Calculated properties

formula  case  functional  remark  thermodynamically stable charge state across the entire band gap of Ge [e]
interstitial H near the GeO<sub>2</sub>/Ge(001) interface  z = 1.9 Å into a-GeO<sub>2</sub> (z = 0 at interface 2), nearest bonded atoms 1 O at q = +1 and 1 Ge at q = -1  hybrid DFT (HSE06)  one site in one model; shallow levels aren't counted  1